{"compound": "hexagonal GaN", "space_group": "P6_3mc", "system": "Sc replacing Ga at a mixed edge–screw threading dislocation with an a+c Burgers vector, b = 1/3⟨11-23⟩, line direction [0001], slip plane (1-100), lowest-energy core found, one defect every 10.4 Å along the line", "method": "r²SCAN", "d_min(Sc–X) in bulk, X = any neighboring atom, charge state 0 [Å]": 2.06, "Löwdin atomic charge on Sc in the bulk (q = 0) [e]": 1.21, "ΔV_rel (bulk, q = 0) [Å3]": 5.7}
{"compound": "cubic Ag", "space_group": "Fm-3m", "system": "substitutional Sc on the Ag site at the 1/2⟨110⟩ edge dislocation, Burgers vector b = 1/2⟨110⟩, ξ = ⟨112⟩, glide on (111), linear defect density of 1 per 9.9 Å", "method": "GGA-PBEsol", "shortest bond length of Sc at the dislocation core [Å]": 2.81, "net charge of Sc at the dislocation core from Löwdin population analysis [e]": 0.18, "lowest-energy site to core center distance [Å]": 4.8, "ΔV/V (Voronoi) of its most favorable site in the clean core [%]": 5.6}
{"compound": "cubic Nb", "space_group": "Im-3m", "system": "substitutional Sc on the Nb site at the 1/2⟨111⟩ screw dislocation, slip vector 1/2⟨111⟩, line sense along ⟨111⟩, one defect per 8.5 Å of dislocation length", "method": "GGA-PBEsol", "shortest bond length of Sc at the dislocation core [Å]": 2.81, "net charge of Sc at the dislocation core from Löwdin population analysis [e]": 0.28, "lowest-energy site to core center distance [Å]": 1.3, "ΔV/V (Voronoi) of its most favorable site in the clean core [%]": 2.8}
{"compound": "an extra Sc atom in hydrogenated amorphous silicon nitride (SiN:H) with 20% H", "system": "charge +2, mean over cells' lowest sites", "method": "r²SCAN", "remark": "this method missed its lab check; the glass is a bond-switching model; the guest binds to a flaw of the glass in some cells", "distance between Sc and the closest atom [Å]": 2.14}